Q: What does r2SCAN+rVV10 give for a surface Ti atom (bonded to 8 Si, and to Br of the adsorbate; 0.1 Å above the adsorbate-free surface's top heavy atom; one of 2 alike) beside reacted SiBr4 (split into Br2Si (on Si and Ti) and 2 × Br (on Ti)) on bare C54-phase TiSi2(001) (at a coverage of 0.64/nm²) (remark: the thin slab distorts; the surface is metastable, as it has a lower form; other products may be lower)?
A: The distance from Ti to its nearest bonded Si neighbour is 2.63 angstrom, the length of the longest titanium–silicon bond is 2.88 angstrom and the Ti–Br bond length to the adsorbate is 2.43 angstrom.